Simulation summary

Mg2CdSc6In3 (space group C2/m) was studied in r2SCAN+D3(BJ)-ATM, where its cell volume per atom equals 22.0 Å^3/atom.

BiSbS3 (space group C2/m) was studied in rev-vdW-DF2, where its cell volume per atom equals 24.9 Å^3/atom.

CrPdAgAu (space group Pmmm) was studied in HSE, where its cell volume per atom equals 16.5 Å^3/atom.

SrCuAuSn2 (space group P1) was studied in r²SCAN, where its cell volume per atom equals 24.0 Å^3/atom.